DFT results

Ba2MgAu (space group R3m), (11-20) surface, 14.2 Å film; r²SCAN; E_surf 0.4 J/m2